DFT results

- tetragonal Co4 Fe1 Ga2 Mn1 in P4/mmm, tetragonal: PBEsol+SOC average DOS within approximately ±0.2 eV of the Fermi level 0.396 states/eV per atom, maximum local spin moment 2.785 μB, highest atom-resolved orbital moment mL in absolute value 0.050 μB
- rhombohedral Ag1 Ba1 Cl6 in R-3m, rhombohedral: HSE average DOS within approximately ±0.2 eV of the Fermi level 0.218 states/eV per atom
- trigonal Ir2 Ni1 in P-3m1, trigonal, -0.75% (11-20) biaxial strain: GGA-PBEsol average DOS within approximately ±0.2 eV of the Fermi level 1.277 states/eV per atom, mean carrier speed at the Fermi energy 3.983 10⁵ m/s, strain energy 3.110 meV/atom, mean in-plane stress σ∥ (positive = tensile) -5.094 GPa
- rhombohedral Hf2 In1 N1 in R-3m, rhombohedral, -1% [11-20] uniaxial strain: MS1 average DOS within approximately ±0.2 eV of the Fermi level 0.342 states/eV per atom
- orthorhombic Fe1 Mn1 Ni5 Pt1 in Amm2, orthorhombic: LDA average DOS within approximately ±0.2 eV of the Fermi level 0.811 states/eV per atom, spin polarization near the Fermi level -22.74 %, maximum local spin moment 3.231 μB
- Ca8Co in Fm-3m, -0.75% uniaxial strain along [110]: LDA (remark: doubtful) average DOS within approximately ±0.2 eV of the Fermi level 0.806 states/eV per atom
- orthorhombic Hf1 Ta1 Zr1 in Imma, orthorhombic: vdW-DF3-opt2 average DOS within approximately ±0.2 eV of the Fermi level 2.128 states/eV per atom
- Mg3Y3PtCu2 in P-62m, at 2 GPa: WC average DOS within approximately ±0.2 eV of the Fermi level 0.996 states/eV per atom
- hexagonal C1 In1 Y2 in P6_3/mmc, hexagonal: MS0 average DOS within approximately ±0.2 eV of the Fermi level 0.708 states/eV per atom
- ErCuGe in P63/mmc: GGA-PBEsol average DOS within approximately ±0.2 eV of the Fermi level 2.506 states/eV per atom, spin polarization near the Fermi level -88.19 %, maximum local spin moment 2.562 μB
- Mo1 Nb1 S4, 2D slab, both in-plane lattice constants changed by +4%: r²SCAN+rVV10 average DOS within approximately ±0.2 eV of the Fermi level 0.382 states/eV per atom
- trigonal ordered Si0.5Ge0.125Sn0.375 in P3m1, trigonal, (0001)-plane biaxial strain: +1.6%, cell clamped out of plane: WC average DOS within approximately ±0.2 eV of the Fermi level 0.034 states/eV per atom
- rhombohedral Pb2 Se3 in R-3c, rhombohedral, -1% (0001) biaxial strain: HSE average DOS within approximately ±0.2 eV of the Fermi level 0.645 states/eV per atom
- hexagonal Ag3 Cd3 Mg2 in P-6m2, hexagonal, +1.6% uniaxial deformation along [1-100], cell otherwise fixed: LDA average DOS within approximately ±0.2 eV of the Fermi level 0.307 states/eV per atom
- orthorhombic Co1 Cu5 Pd3 Pt1 in Pmm2, orthorhombic: vdW-DF2 average DOS within approximately ±0.2 eV of the Fermi level 0.733 states/eV per atom, spin polarization near the Fermi level -41.58 %, maximum local spin moment 1.736 μB
- tetragonal Ag1 Au4 Ba2 Sb3 in P-4m2, tetragonal: GGA-PBEsol average DOS within approximately ±0.2 eV of the Fermi level 0.277 states/eV per atom